DFT results

| crystal | case | theory | remark | result |
|---|---|---|---|---|
| P21/c HfO2 co-doped with 3.12% Al on the cation sublattice and 1.56% F on the anion sublattice | zero external stress, random alloy modelled by one Hf31AlO63F SQS | HSE06 | not checked against measurements | theoretical band gap (counting any defect levels) 5.8 eV |
| amorphous InGaZnO_x (In/Ga/Zn molar ratio 5/1/6) | Zn atom (bonded to 4 O at 1.95 to 2.12 Å), defect-free, melt-quenched sample 2 | LAK on r²SCAN geometries | such values missed their lab check; a learned potential made the glass | quadrupole coupling C_Q of ⁶⁷Zn 23.7 MHz |
| HfF4(ads) on Si0.5Ge0.5(100)-(2×1)-H, with two H per dimer, one on each atom | adsorbed without dissociation, 0.82/nm² | r²SCAN+rVV10 | one random arrangement of the alloy | net Bader charge on the adsorbate -0.10 e; vacuum level shift on adsorption 0.47 eV |
| decomposition of surface-bound MoO2Cl2 to surface-bound MoO2Cl and Cl on Mo(110) with 6.2 coadsorbed O atoms per nm² | simulation cell of 1.12 nm² in the surface plane | RPBE//rev-vdW-DF2 | the layer rearranges into a higher form than its reference, and a lower one may exist; no saddle, and the path may rise further; the top lies below the separated reactants or products | energy of the proposed path's top relative to the gas-phase reactant -1.80 eV |
| amorphous HfO2 with 6.7 OH per nm² | H2O adsorbed on a full inhibitor layer of ethanol (bound by EtOH + OH* → C2H5O* + H2O; 5.9 per nm²), 1.19 nm² cell, gas at 10 Pa | transition-state theory on ωB97M-V//r²SCAN+rVV10 | r2SCAN+rVV10 missed its lab check on layers' densities and losses; one patch of a glass that a learned potential made; the reference surface relaxed to a lower form | log10 of the equilibrium fractional coverage by the intact molecule, ignoring reactions (250 °C) -1.9 |
| Ga2O3 with an amorphous structure | O atom (bonded to 4 Ga; 3.35 Å from the defect) at an O vacancy holding one H (charge +1; as H on metal; the missing O was bonded to 3 Ga; nearest metals Ga at 1.7 Å, Ga at 2.5 Å, Ga at 2.6 Å, Ga at 3.6 Å and Ga at 3.6 Å) | LAK on r²SCAN geometries | such values missed their lab check; a learned potential made the glass; includes a lasting rearrangement of the glass | quadrupole coupling C_Q of ¹⁷O 2.64 MHz |
| hydrogen interstitial (H_i) in amorphous In-Zn oxide with In:Zn = 2:1 | charge -1, H bonded to an O whose neighbours are Zn at 2.05 Å, In at 2.13 Å, In at 2.26 Å, next O at 1.65 Å from the H | r2SCAN | a learned potential made the glass; this method's wavenumbers just missed their lab check | harmonic O-H stretch wavenumber 3270 cm-1; O-H bond length 0.983 Å; Bader charge of H 0.61 e |
| dehydrated amorphous SiO2 with strained, exposed Si sites and 1.4 free OH/nm² | C atom (in C2H5O; bonded to 2 H, O and C) of reacted Si(OEt)4 (split into C6H15O3Si (on O) and C2H5O (on Si)), at a coverage of 0.69/nm² | r²SCAN+rVV10 | one small patch, and a learned potential made the glass; the surface is metastable, as it has a lower form; other products may be lower | shortest bond length C-H 1.09 Å; longest bond length C-H 1.10 Å; bond length C-O 1.43 Å; bond length C-C 1.51 Å; height above the adsorbate-free surface's top heavy atom 0.7 Å |